Simulation summary

* MgGa2TeSe3 in P1: r2SCAN+rVV10 shifted to the HSE06 gap index of refraction at 47° to the a-axis for a wavelength of 589 nm 2.73, refractive index n at 41° from [010] (λ = 589 nm) 2.75, index of refraction at 589 nm for light polarized 19° from the c-axis 2.79
* CaPbBr4 in P2/m: r2SCAN shifted to the HSE06 gap+SOC index of refraction at 589 nm approximately perpendicular to the bc-plane 2.05, refractive index along the b axis at 589 nm 2.14, index of refraction at 589 nm for light polarized 5° from the c-axis 2.17
* RbCeMgBr6 in P-31c: r2SCAN+U shifted to the HSE06 gap refractive index at 589 nm (E ⊥ c) 1.64, refractive index along the c axis at 589 nm 1.62
* Cu2GeTeS2 in Imm2: r2SCAN shifted to the HSE06 gap index of refraction along a at a wavelength of 589 nm 3.55, refractive index along the b axis at 589 nm 4.28, refractive index along the c axis at 589 nm 3.82
* AlMgLiH6 in P42nm: r2SCAN shifted to the HSE06 gap refractive index at 589 nm (E ⊥ c) 1.93, refractive index along the c axis at 589 nm 1.95
* VCa6N5 in P63/mcm: r2SCAN shifted to the HSE06 gap refractive index at 589 nm (E ⊥ c) 2.45, refractive index along the c axis at 589 nm 5.14
* NaPb2YBr8 in P2/m: r2SCAN+rVV10 shifted to the HSE06 gap index of refraction at 589 nm for light polarized 36° from the c-axis 2.08, index of refraction at 37° to the a-axis for a wavelength of 589 nm 2.10, refractive index along the b axis at 589 nm 2.10
* InV6Se8 in P-1: r2SCAN shifted to the HSE06 gap index of refraction at 589 nm for light polarized 44° from the c-axis 3.43, refractive index n at 14° from [010] (λ = 589 nm) 3.87, index of refraction at 20° to the a-axis for a wavelength of 589 nm 3.98
* Rb2Ti6O13 in C2/m: r2SCAN shifted to the HSE06 gap index of refraction at 589 nm approximately perpendicular to the bc-plane 2.14, refractive index along the b axis at 589 nm 2.14, index of refraction at 589 nm for light polarized 5° from the c-axis 2.25
* MgLa6Ge2Se14 in P3: r2SCAN+rVV10 shifted to the HSE06 gap refractive index at 589 nm (E ⊥ c) 2.94, refractive index along the c axis at 589 nm 2.96
* SnRhTi in Cm: r2SCAN shifted to the HSE06 gap index of refraction at 589 nm for light polarized 23° from the c-axis 4.39, index of refraction at 53° to the a-axis for a wavelength of 589 nm 5.30, refractive index along the b axis at 589 nm 5.55
* La6PtO12 in R-3: r2SCAN shifted to the HSE06 gap refractive index at 589 nm (E ⊥ c) 2.75, refractive index along the c axis at 589 nm 2.04
* ScAgCaSe3 in P21/m: r2SCAN shifted to the HSE06 gap index of refraction at 589 nm for light polarized 11° from the c-axis 3.07, refractive index along the b axis at 589 nm 3.11, index of refraction at 26° to the a-axis for a wavelength of 589 nm 3.24
* TiZrO4 in I41/a: r2SCAN shifted to the HSE06 gap refractive index at 589 nm (E ⊥ c) 2.34, refractive index along the c axis at 589 nm 2.17; vs observed: TiZrO4 (Pbcn): refractive index = 2.2 (film, at 500 nm)
* C13SbN2H11Br2 in Cm: r2SCAN+rVV10 shifted to the HSE06 gap index of refraction at 47° to the a-axis for a wavelength of 589 nm 1.69, index of refraction at 589 nm for light polarized 38° from the c-axis 2.14, refractive index along the b axis at 589 nm 2.37
* alpha-V2Zn2O7: r2SCAN shifted to the HSE06 gap index of refraction at 589 nm approximately perpendicular to the bc-plane 2.03, refractive index along the b axis at 589 nm 2.15, index of refraction at 589 nm for light polarized 6° from the c-axis 2.17